Calculated properties

According to r²SCAN+rVV10, C10H18O4 in P-1 has an elastic constant (C45) of -3.0 GPa, an elastic constant (C46) of 3.4 GPa and an elastic constant (C56) of -0.3 GPa.
At the r²SCAN level, Ca2Pt6As in C2/m, monoclinic shows an elastic constant (C46) of -2.3 GPa.
At the r²SCAN+rVV10 level, C10H8BiCl3N2 in P-1, triclinic shows an elastic constant (C11) of 47.8 GPa, an elastic constant (C12) of 43.8 GPa, an elastic constant (C13) of 5.7 GPa, an elastic constant (C22) of 52.8 GPa, an elastic constant (C23) of 6.2 GPa and an elastic constant (C33) of 17.8 GPa.
At the r²SCAN level, La2MnAlS6 in P21/c shows an elastic constant (C44) of 48.4 GPa, an elastic constant (C55) of 40.3 GPa, an elastic constant (C66) of 36.3 GPa, an elastic constant (C15) of -1.9 GPa, an elastic constant (C25) of -1.1 GPa and an elastic constant (C35) of -6.9 GPa.
At the r²SCAN+U level, BaVOF4 in Fdd2, orthorhombic shows an elastic constant (C11) of 89.4 GPa, an elastic constant (C12) of 31.8 GPa, an elastic constant (C13) of 30.2 GPa, an elastic constant (C22) of 92.5 GPa, an elastic constant (C23) of 35.6 GPa and an elastic constant (C33) of 103 GPa.
At the r²SCAN+U level, Sr3Cr2ZrO9 in C2, monoclinic shows an elastic constant (C44) of 112 GPa, an elastic constant (C55) of 108 GPa, an elastic constant (C66) of 107 GPa, an elastic constant (C15) of 7.0 GPa, an elastic constant (C25) of -1.2 GPa and an elastic constant (C35) of 1.5 GPa.
At the r²SCAN level, RuAs3 in P-1, triclinic shows an elastic constant (C11) of 253 GPa, an elastic constant (C12) of 72.4 GPa, an elastic constant (C13) of 48.0 GPa, an elastic constant (C22) of 258 GPa, an elastic constant (C23) of 67.3 GPa and an elastic constant (C33) of 275 GPa.
According to r²SCAN+rVV10, Sr3Pd2Bi3 in Cmcm, orthorhombic has an elastic constant (C11) of 95.7 GPa, an elastic constant (C12) of 33.3 GPa, an elastic constant (C13) of 41.7 GPa, an elastic constant (C22) of 83.9 GPa, an elastic constant (C23) of 29.2 GPa and an elastic constant (C33) of 87.9 GPa.
According to r²SCAN+U, NiGaO3 in P-1, triclinic has an elastic constant (C11) of 359 GPa, an elastic constant (C12) of 164 GPa, an elastic constant (C13) of 138 GPa, an elastic constant (C22) of 346 GPa, an elastic constant (C23) of 133 GPa and an elastic constant (C33) of 333 GPa.
According to r²SCAN+rVV10, Ba5In2P6 in Pbam, orthorhombic has an elastic constant (C11) of 99.7 GPa, an elastic constant (C12) of 19.9 GPa, an elastic constant (C13) of 22.9 GPa, an elastic constant (C22) of 77.0 GPa, an elastic constant (C23) of 29.0 GPa and an elastic constant (C33) of 87.0 GPa.
At the r²SCAN level, ZnSO4·H2O in C2/c, monoclinic shows an elastic constant (C46) of 4.2 GPa.
At the r²SCAN level, Li2SO4·H2O in P2_1, monoclinic shows an elastic constant (C11) of 58.0 GPa, an elastic constant (C12) of 13.3 GPa, an elastic constant (C13) of 22.1 GPa, an elastic constant (C22) of 56.1 GPa, an elastic constant (C23) of 17.4 GPa and an elastic constant (C33) of 57.8 GPa.